DFT results

Sr2SnSeS3 (space group Ama2, #40) / r2SCAN and r2SCAN+rVV10 / refractive index for light polarized along the a axis 2.209 / refractive index nb (E ∥ b) 2.237 / refractive index nc (E ∥ c) 2.260
Pb4Zr3TiO12 (space group I4mm, #107) / r²SCAN (remark: has imaginary modes; without LO-TO splitting) / maximum zone-center phonon frequency (no LO-TO splitting) 820 cm^-1
Sr3Ca3As4P2 (space group P-62m, #189) / r²SCAN / no 2.477 / refractive index nc (E ∥ c) 3.135
SrV2(P2O7)2 (space group P-1, #2) / r2SCAN+U / rms atomic displacement of strontium per Cartesian direction at 0 K 0.049 Å / rms atomic displacement of vanadium per Cartesian direction at 0 K 0.038 Å / rms atomic displacement of phosphorus per Cartesian direction at 0 K 0.040 Å / rms atomic displacement of oxygen per Cartesian direction at 0 K 0.058 Å